Simulation summary

Zn3Be2S2Se3 (R3m) | r²SCAN | volume: 19 Å³/atom